{"formula": "surface reaction CH3(a) → CH2(a) + H(a) on Mo(110) with CH3 preadsorbed at 5.3 nm⁻²", "case": "1.12 nm² surface supercell", "xc": "harmonic transition-state theory on RPBE//rev-vdW-DF2", "log10 of the forward rate constant in s⁻¹ (200 °C)": 8.2, "log10 of the forward rate constant in s⁻¹ (300 °C)": 9.0, "log10 of the forward rate constant in s⁻¹ (400 °C)": 9.7}
{"formula": "reaction Ru(EtCp)(dmpd)* → Ru(cyclo[C(CHCH3)CHCHCHCH])(dmpd)* + H* on Ru(0001) precovered with 1.3 dmpd per nm²", "case": "1.59 nm² cell, dmpd: 2,4-dimethylpentadienyl", "xc": "harmonic transition-state theory on optB88-vdW//rev-vdW-DF2", "remark": "the same calculation in rev-vdW-DF2 missed its lab check on clean surfaces' barriers; may be too fast, as any rise to the separated fragments isn't counted", "log10 of the forward rate constant in s⁻¹ (200 °C)": 6.4, "log10 of the forward rate constant in s⁻¹ (300 °C)": 7.5, "log10 of the forward rate constant in s⁻¹ (400 °C)": 8.3}